| formula | symmetry | case | theory | remark | result |
|---|---|---|---|---|---|
| 4H-SiC | P63mc | interstitial Mo, 4H polytype, charge +3, spin 3/2, about C3v symmetry, nucleus: Si with 4 C at 1.88 to 1.91 Å, 3.69 Å from the atom with the most spin, mean of 3 alike | hybrid DFT (HSE06) | the ground state is unsure; the isotropic part lacks core polarization | ²⁹Si isotropic hyperfine coupling constant -2.63 MHz; anisotropic ²⁹Si hyperfine constant b (A∥ = a + 2b) -0.59 MHz |
| (10-10) surface of wurtzite (P63mc) GaN | - | μ_H2O − E_H2O(gas) = -1.0 eV at 0 K, lowest-energy termination among those considered | r2SCAN+rVV10 | not checked against measurements | surface water coverage 6.1 H2O per nm² |
| amorphous In-Zn oxide (In:Zn = 5:1) | - | In atom (bonded to 5 O; 3.02 Å from the defect) at interstitial H (charge +1; as a hydroxyl; nearest metals Zn at 2.5 Å, Zn at 2.5 Å, In at 2.7 Å, In at 2.7 Å and In at 2.8 Å) | LAK on r2SCAN geometries | such values missed their lab check, which had only other elements; a learned potential made the glass | indium-115 quadrupolar coupling C_Q -240 MHz |
| ZrN | Fm-3m | Ge migration by the vacancy mechanism, on N's site, paired with a vacancy of N, rich limits set by the pure elements or spontaneous vacancies, ignoring other compounds | RPBE on r2SCAN geometries | the same calculation in r2SCAN missed its lab check; diffusion in real samples may be far faster | activation energy of diffusion with equilibrium vacancies, Zr-rich 3.06 eV; activation energy of diffusion with equilibrium vacancies, N-rich 5.03 eV |
| initially bare Si(111), with adatoms and rest atoms (2×2), after adsorbing 19.5 F per nm² | - | reaction F(g) → F(surface), 1.53 nm² cell | r2SCAN+rVV10 | this method missed its lab check on metals; a rebuilt layer, which a real surface needn't reach | mean ΔE_rxn from zero up to this coverage -5.27 eV |
| bare Ir(111) surface | - | ordered monolayer of the phosphonic acid C12H11O3P (R-PO(OH)2 → RPO3H* + ½ H2, R = biphenyl-4-yl), areal density 3.93 nm⁻², 2-molecule supercell | rev-vdW-DF2 | this kind of calculation missed its lab check | molecular layer thickness, taken as the vertical distance from the uncoated surface's top atom to the layer's top atom, H not counted 10.4 Å |
| Ru(dmpd)2 adsorbed on Ru(0001) precovered with 7.5 NH per nm² | - | 1.59 nm² cell, dmpd: 2,4-dimethylpentadienyl | r2SCAN+rVV10//rev-vdW-DF2 | the same calculation in rev-vdW-DF2 missed its lab check on clean surfaces; the layer has a lower arrangement that the search missed; it binds differently on the clean surface | ΔE_ads relative to the clean surface (positive = weaker adsorption) 1.41 eV |
| amorphous In-Ga-Zn-O (In:Ga:Zn = 4:1:1) | - | In atom (bonded to 5 O; to 6 O without the defect; 2.46 Å from the defect) at an O vacancy with one H 3.6 Å away (charge -1; as H on metal; the missing O was bonded to 2 In, 1 Ga and 1 Zn; the metals nearest to the vacant site are Zn at 1.8 Å, In at 1.8 Å, Zn at 2.5 Å, In at 2.7 Å and In at 3.5 Å) | DFT (r2SCAN) | such values missed their lab check, which had only other elements; a learned potential made the glass; it may ionize in a larger cell; metals trap two of the electrons, and in HSE06 such forms are almost never as stable as charge +1 | indium-115 quadrupolar coupling C_Q 308 MHz; EFG tensor asymmetry 0.29 |
| OH-terminated α-cristobalite SiO₂(101) with 4.9 OH nm⁻² as single silanols | - | reaction O-Ta(NMe2)2(OH)2* + H2O → O-Ta(NMe2)(OH)3* + HNMe2 (co-reactant's ligand exchange; following O-H* + Ta(NMe2)5 → O-Ta(NMe2)4* + HNMe2 and then O-Ta(NMe2)4* + H2O → O-Ta(NMe2)3(OH)* + HNMe2 and then O-Ta(NMe2)3(OH)* + H2O → O-Ta(NMe2)2(OH)2* + HNMe2; the grafted Ta is bonded to one O and one OH of the surface), 1.63 nm² surface cell | HSE06-D3(BJ)//r2SCAN+rVV10 | - | computed gap between the highest occupied and lowest unoccupied levels of the unreacted thin slab (surface states included) 4.58 eV; highest occupied level of the slab relative to the vacuum level before the reaction -6.19 eV; vacuum-referenced LUMO level of the slab prior to the reaction -1.60 eV; computed thin-slab Eg at the TS including surface states 4.21 eV; computed thin-slab band gap with surface states for the product surface after any gaseous product has desorbed 4.55 eV; highest occupied level of the slab relative to the vacuum level after the reaction and removal of any gaseous product -6.45 eV |
| surface step AlH(CH₃)₂(ads) → AlH(CH₃)(ads) + CH₃(ads) on Al/Ir-terminated IrAl(110) with a preadsorbed CH₂CHCH₂ coverage of 2.9 nm⁻² | - | 1.02 nm² surface supercell | harmonic transition-state theory on RPBE//rev-vdW-DF2 | a bond is so stretched that an adsorbate may be little more than its pieces; the barrier may be far too high, as the path may not begin at the reactant's lowest pose | log10 of the reverse rate constant in s⁻¹ at 300 °C, per site at unit coverages -2.4 |
| the gas-phase addition MoO2Br2 + SiCl(CH3)3 → MoO(Si(CH3)3(O))Br2Cl | - | - | transition-state theory with Eckart tunneling on r2SCAN-D4//ωB97X-D3(BJ) | not checked against measurements; may be far slower at low pressure | log10 rate constant (cm3 molecule-1 s-1, 100 °C, high-P limit) -27.3; log10 rate constant (cm3 molecule-1 s-1, 200 °C, high-P limit) -24.8; log10 rate constant (cm3 molecule-1 s-1, 300 °C, high-P limit) -23.2; log10 rate constant (cm3 molecule-1 s-1, 400 °C, high-P limit) -22.1 |
| antipolar o-ZrO₂ (Pbca) with 12.5% Gd cation substitution compensated by 3.12% vacancies on the O sublattice | - | εxx = εyy = 0% referred to the polar phase's (111) plane, this phase's own lowest-energy orientation, one SQS realization, Zr₂₈Gd₄O₆₂ | DFT (r2SCAN) | not checked against measurements | min(apc, bpc, cpc) 5.108 Å; pseudocubic lattice parameter bpc, with apc ≤ bpc ≤ cpc 5.177 Å; pseudocubic long-axis length 5.279 Å |
| amorphous In-Ga-Zn-O (In:Ga:Zn = 1:1:4) | - | metal with a share of the trapped electrons at interstitial H (charge -1; with two electrons trapped on metals) | DFT (r2SCAN) | such values missed their lab check, which had only other elements; a learned potential made the glass; some sites may ionize in a larger cell; some sites aren't minima in HSE06; some sites include a lasting rearrangement of the glass; most sites are probably less stable than at charge +1 | mean abs(C_Q) of ¹¹⁵In over 26 sites where the atom is In 297 MHz; min abs(C_Q) for ¹¹⁵In over 26 sites where that atom is In 165 MHz; largest absolute ¹¹⁵In quadrupole coupling constant C_Q among 26 sites where the atom is In 500 MHz; standard deviation (1σ) of the magnitude of the ¹¹⁵In quadrupolar coupling constant C_Q over 26 In sites 96 MHz; unsigned ¹¹⁵In QCC (C_Q), avg. of the 12 sites with In–O CN of 3 305 MHz; unsigned ¹¹⁵In QCC (C_Q), avg. of the 10 sites with In–O CN of 4 276 MHz |
| diamond-cubic germanium | #227 | complex formed by In on a lattice site and Si on a lattice site, at the measured lattice, charge -1, C3v symmetry, atom: the defect's Si, with 3 Ge and 1 In as neighbours | DFT (r2SCAN) | - | maximum eigenvalue of the atom's 3×3 on-site Hessian block (all other atoms frozen) 12.8 eV/Å²; second-largest eigenvalue of the single-atom Hessian (all other atoms frozen) 12.7 eV/Å²; smallest eigenvalue of the on-site force-constant matrix with all other atoms held fixed 12.7 eV/Å² |
| a-HfO₂ between two TaN(001) contacts (4.8 extra O/nm²) | - | Ta atom (bonded to 1 H at 1.75 Å and 5 N at 2.13 to 2.34 Å; bonded to the added H; 4.5 Å into the electrode from the electrode's other outer plane) at interstitial H (3.2 Å into the electrode from the electrode's outer plane) in a stack | PBEsol ΔSCF on r2SCAN geometries | atoms' shifts narrowly missed their lab check; one small model of the interface; the stack has a lower, rebuilt form | ΔEB(Ta 4f) relative to TaF₅ vapor (solid referred to the Fermi level, vapor to the vacuum level) -11.51 eV; Ta 4f core-level shift (CLS) referenced to the mean binding energy within the electrode in the absence of the defect -0.12 eV; initial-state component of the Ta 4f binding-energy shift, referenced to the average peak position inside the electrode in the defect-free structure -0.24 eV; screening term of ΔBE(Ta 4f) vs. avg. BE inside the electrode without the defect 0.12 eV |
| elementary step SiH₂Cl₂* → SiHCl₂* + H* on CoSi(100) (Co/Si termination, PF₃ precoverage 4.3 nm⁻²) | - | 1.17 nm² surface supercell | r2SCAN+rVV10//rev-vdW-DF2 | not checked against measurements; the slab's lower magnetic state isn't used | ΔEr (each adsorbed species calculated separately) -0.11 eV |
| monoclinic hafnium dioxide | - | interstitial Ta, charge +3, atom: Ta with 7 O at 2.03 to 2.35 Å and 1 Hf at 2.52 Å, part of the defect | r2SCAN ΔSCF | such values missed their lab check, which had only other elements; the ground state's spin is unsure; the frozen core may make Ta's shifts 10 to 20% too large | Ta 4f binding energy minus that of tantalum substituting for hafnium in charge state +1 -2.05 eV; Ta 4f BE shift due to initial-state effects, relative to the Ta-on-Hf defect at q = +1 -1.75 eV; final-state contribution to the Ta 4f core-level shift relative to Ta on the Hf site in charge state +1 -0.30 eV |
| H stripping from SiH₃N(C(CH₃)(NCH(CH₃)₂))(CH(CH₃)₂)* to SiH₂N(C(CH₃)(NCH(CH₃)₂))(CH(CH₃)₂)* + H* on NiSi(010) with Ni/Si termination (axes b < a < c) | - | - | harmonic transition-state theory on r2SCAN+rVV10//rev-vdW-DF2 | the same calculation in rev-vdW-DF2 missed its lab check on barriers | log10 of the reverse rate constant in s⁻¹ at 300 °C, per site at unit coverages 4.9; log10 of the probability of reaction per surface impingement from the gas at 300 °C 0.0 |
| amorphous Ga-Zn-O with Ga:Zn = 1:2 | - | O atom (bonded to 2 Ga and 2 Zn; 3.17 Å from the defect) at an O vacancy holding two H (charge 0; as two H on metals; the missing O was bonded to 2 Ga and 1 Zn; nearest metals Zn at 1.7 Å, Ga at 2.3 Å, Ga at 2.3 Å, Zn at 3.4 Å and Ga at 3.4 Å) | LAK on r2SCAN geometries | such values missed their lab check; a learned potential made the glass | C_Q (e²qQ/h) of ¹⁷O 1.75 MHz |
| bixbyite In2O3 | Ia-3 | Mg on In's site, on the In site with 6 O neighbours at a mean 2.19 Å, net spin 1 μB at charge 0 and 0 μB at charge -1, in a metastable form at charge -1 | hybrid DFT (HSE06) | the same atoms are lower as another defect; the host also self-traps holes; from an extrapolated curve; such barriers missed their lab check, and real ones can be far lower | hole capture barrier Eb (classical, CCD, initial charge state q = -1) 0.00 eV; hole capture barrier from Marcus theory (initial charge state -1) 0.02 eV |
| 2-atom rhenium cluster supported on the bare (101̄0) surface of wurtzite ZnO | - | lowest-energy structure found, unreacted with the surface | HSE06+D3(BJ)//r2SCAN+rVV10 | the same calculation in r2SCAN+rVV10 missed its lab check; rests on an intact structure that is metastable against reacting with the surface | energy gain per atom on clustering of isolated adatoms (positive if clustering is favourable) 1.51 eV; energy required to detach a single atom from the cluster onto the bare surface as an isolated adatom 3.03 eV; energy released per atom on forming the adsorbed cluster from free gas-phase atoms (positive if exothermic) 3.48 eV |
| amorphous In-Zn-O with In:Zn = 2:1 | - | In atom (with a share of the trapped electrons; neighbours O at 2.02, 2.06, 2.13 and 2.14 Å; nearest metal In at 3.05 Å; 3.73 Å from the defect) at an O vacancy (charge 0; the missing O was bonded to 3 In and 1 Zn; nearest metals In at 1.6 Å, Zn at 1.8 Å, In at 2.0 Å, In at 2.9 Å and In at 3.7 Å) | LAK on r2SCAN geometries | such values missed their lab check, which had only other elements; a learned potential made the glass; includes a lasting rearrangement of the glass | indium-115 quadrupolar coupling C_Q -285 MHz; EFG tensor asymmetry 0.79 |
| amorphous In-Ga-Zn oxide (In:Ga:Zn = 5:1:3) | - | O atom (bonded to 1 In and 3 Zn; 2.42 Å from the defect) at an O vacancy holding two H (charge 0; as two H on metals; the missing O was bonded to 2 In, 1 Ga and 1 Zn; nearest metals Zn at 2.1 Å, Ga at 2.1 Å, In at 2.2 Å, In at 2.3 Å and In at 3.4 Å) | LAK on r2SCAN geometries | such values missed their lab check; a learned potential made the glass | C_Q (e²qQ/h) of ¹⁷O -1.56 MHz |
| exchange reaction GaF₃(g) + GeH₄(g) → GaHF₂(g) + GeH₃F(g) | - | - | transition-state theory with Eckart tunneling on CCSD(T)//ωB97X-D3(BJ) | not checked against measurements; its basis overbinds saddles with such heavy atoms, so the barrier is probably too low | log10 rate constant (cm3 molecule-1 s-1, 100 °C, high-P limit) -17.4; log10 rate constant (cm3 molecule-1 s-1, 200 °C, high-P limit) -16.4; log10 rate constant (cm3 molecule-1 s-1, 300 °C, high-P limit) -15.7; log10 rate constant (cm3 molecule-1 s-1, 400 °C, high-P limit) -15.2 |